DFT results

optB88-vdW//rev-vdW-DF2 predicts that the surface dissociation step CH₂CC* + * → CHCC* + H* on Al/Sc-terminated Al₃Sc(111) (remark: not checked against measurements) has a reaction energy for separately adsorbed reactants and products of -0.39 eV.
ωB97M-V//ωB97X-D3(BJ) gives dissociative electron attachment to gas-phase MnH₂ yielding MnH⁻ + H (remark: not checked against measurements) a reaction threshold energy from thermochemistry at 0 K of 2.14 eV.
rev-vdW-DF2//r2SCAN+rVV10 predicts that the reaction PH3(g) → PH2* + H* (dissociative adsorption; PH2 goes to the Si atom and H to the C atom) at an atom of a step's edge and a top atom bonded to it (bare C and bare Si) on otherwise H-passivated 4H-SiC(0001) surface with bilayer-high steps (2.62 nm² surface cell) (remark: not checked against measurements) has an adsorption energy prior to reaction, negative for binding of -0.96 eV and an E_rxn (product vs. separated reactants) of -3.00 eV.
rev-vdW-DF2//r2SCAN+rVV10 predicts that the reaction [C6H17N2Si]* + RuCpEt(CO)2 → [C6H17N2Si]Ru(C5H5)Et(CO)* + CO (RuCpEt(CO)2 = dicarbonyl(cyclopentadienyl)(ethyl)ruthenium) at a full inhibitor layer of bis(dimethylamino)dimethylsilane (bound by SiMe2(NMe2)2 → SiC6H17N2* + ½ H2; 1.9 per nm²) on bare ruthenium(0001) (1.57 nm² supercell) (remark: not checked against measurements; an unconfirmed saddle) has a transition-state energy relative to the separated reactants of 1.83 eV and an energy barrier with respect to the adsorbed state of 2.35 eV.
PBEsol ΔSCF on r2SCAN geometries predicts that Ti_W in 2H-WSe₂ [P6₃/mmc, no. 194] (2H polytype, at the measured lattice, charge -2, atom: W with 6 Se at 2.52 to 2.53 Å, 3.3 Å from the defect) (remark: such values missed their lab check, which had only other elements) has a W 4f core-level binding energy shift from the defect-free crystal of -0.85 eV.
B2GP-PLYP-D3(BJ)//ωB97X-D3(BJ) predicts that the gas-phase dissociation BMe2Et → BMeEt + CH3 (remark: not checked against measurements) has a bond strength (BDE, 0 K) of 4.30 eV.
LC-ωPBE-D3(BJ)/SMD//B3LYP-D4 gives the attack of NH₂O⁻ on Si(OH)₃-CH₂SiH₃ (a cluster representing SiC or SiCO) with Si–C cleavage in water (1 M etchant, 3 more waters treated explicitly, associative channel) (remark: this method missed its lab check; the change with temperature is unreliable; B3LYP-D4 and ωB97M-V disagree, so the saddle may be misplaced) a base-10 logarithm of the per-bond Eyring rate in s⁻¹ at 80 °C and an etchant concentration of 1 mol L⁻¹ of -8.1.
HSE06 on r2SCAN+rVV10 geometries gives a bilayer of WSSe (S-W-Se from the bottom) on WSSe (Se-W-S from the bottom) in AbA CbC stacking (sites lettered from the bottom, anions in capitals) (remark: not checked against measurements) a theoretical band gap of 1.69 eV.
HSE06 (partly with r2SCAN force constants) + T-matrix and Boltzmann transport gives As on N's site in β-Si3N4 [P63/m] (6h N site, neutral, As relaxed off the site, averaged over directions) (remark: the same calculation in r2SCAN missed its lab check; may not be converged in the phonon mesh; rough, as it's largely extrapolated to long waves; this method makes the pure crystal's conductivity far too high) a κ_lat(300 K) at a defect concentration of 1×10²¹ cm⁻³ of 26.5 W/(m K).
HSE06 ΔSCF on r2SCAN geometries gives a Ga atom (neighbours O at 1.80, 1.83, 1.93 and 1.96 Å; nearest metal Ga at 2.91 Å; 2.04 Å from the defect) at an O vacancy (charge +2; the missing O was bonded to 3 Ga; nearest metals Ga at 2.0 Å, Ga at 2.2 Å, Ga at 2.3 Å, Ga at 3.2 Å and Ga at 3.9 Å) in amorphous oxide of In and Ga in the atomic ratio 1:5 (remark: not checked against measurements; a learned potential made the glass; without the cell's charged background, about 0.2 eV higher per unit of positive charge) a ΔEB(Ga 2p) with respect to the pristine-film Ga average of 0.68 eV.
optB88-vdW//rev-vdW-DF2 gives the surface dissociation step CH₃N(CH)CH₃* + * → CH₃N(C)CH₃* + H* on Al/Ni-terminated NiAl(110) (remark: the same calculation in rev-vdW-DF2 missed its lab check) a forward activation barrier from the adsorbed reactant of 0.93 eV.
r2SCAN+rVV10 on r2SCAN geometries gives cleavage fracture on a (111) plane decorated with Cu_Pt substitutional defects in Pt [Fm3̄m, no. 225] (3.72 Cu atoms/nm² (1 per 4 primitive surface cells), charge-neutral supercell, cleaved between atomic layers 2.27 Å apart) (remark: the same calculation in r2SCAN missed its lab check) an E_seg per Cu atom (bulk → relaxed cleavage surface, negative values weaken cohesion) of 0.38 eV and a relative change in relaxed work of separation with respect to the pure crystal of 5.4 %.
binary-encounter-Bethe (BEB) theory on Hartree-Fock orbitals with an ωB97M-V threshold gives gaseous OsMe4 (name: tetramethylosmium) (remark: not checked against measurements; Hartree-Fock's electronic state may differ from DFT's) a maximum of the total ionization cross section σ_ion(E) for electron collisions of 19.5 Å² and an electron energy E_max at peak ionization cross section of 70 eV.
hybrid DFT (HSE06) gives a substitutional fluorine impurity (F_O) in an amorphous oxide of In and Zn in the atomic ratio 1:5 (mean over 5 sites with 4 Zn around the replaced O) (remark: a learned potential made the glass; not checked against measurements; some of its traps are shallow in r2SCAN, and may ionise in a larger cell) a charge-state transition level (+/−) under the CBM of -1.00 eV.
DFT (r2SCAN) predicts that the 14 O atoms (those within 4 Å of the defect) at an O vacancy holding two H (charge 0; as two H on metals; the missing O was bonded to 2 In, 1 Ga and 1 Zn; nearest metals Ga at 2.2 Å, Zn at 2.2 Å, In at 2.2 Å, In at 2.3 Å and In at 3.6 Å) in amorphous indium gallium zinc oxide with an atomic ratio of In:Ga:Zn = 10:1:1 (remark: not checked against measurements; a learned potential made the glass) has an average initial-state O 1s BE shift vs. the same atoms in the defect-free cell of 0.00 eV.
r2SCAN+rVV10 with HSE06 band edges predicts that C_Zn in sphalerite ZnTe (remark: spin-orbit coupling matters here, and is left out; an unsure finite-size correction) has a charge-state transition level (2−/3−) referenced to the VBM of 1.70 eV and a charge-state transition level (2−/3−) under the CBM of 0.63 eV.